Simulation summary

[HISS] Nb4C2SiGe (P-6m2, no. 187): density of states N(E) averaged over approximately E_F ± 0.2 eV = 0.280 states/eV per atom
[HSE06] Sc5Bi4Se, slab model of the (001) surface, roughly 15 angstroms thick, using the ordered phase's crystallographic axes, outermost bismuth atoms replaced by antimony: density of states N(E) averaged over approximately E_F ± 0.2 eV = 0.191 states/eV per atom
[LDA] RhCoP (101) (P4/nmm, no. 129), 9.0 Å thick film: density of states N(E) averaged over approximately E_F ± 0.2 eV = 1.080 states/eV per atom, DOS spin polarization near E_F = -15.05 %, largest on-site spin moment = 0.704 Bohr magnetons
[HISS] Pt5Ni7 (C2/m), (001) surface, 5.5 Å film (remark: doubtful: the cells may be in different spin or electronic states, so their differences needn't come from the stated change): density of states N(E) averaged over approximately E_F ± 0.2 eV = 0.311 states/eV per atom, DOS spin polarization near E_F = -9.01 %, largest on-site spin moment = 1.051 Bohr magnetons
[r2SCAN] Rh2PdSn (100) (I4/mmm, no. 139), 6.1 Å thick film: density of states N(E) averaged over approximately E_F ± 0.2 eV = 1.225 states/eV per atom
[PBEsol] In5As3Sb2 (100) (C2/m, no. 12), 9.3 Å thick film: density of states N(E) averaged over approximately E_F ± 0.2 eV = 0.493 states/eV per atom
[LDA] Pd3AuCu (C2/c, no. 15): density of states N(E) averaged over approximately E_F ± 0.2 eV = 1.137 states/eV per atom
[r2SCAN+SOC] BaAu3Si (100) (I4mm, no. 107), 7.0 Å thick film: density of states N(E) averaged over approximately E_F ± 0.2 eV = 0.422 states/eV per atom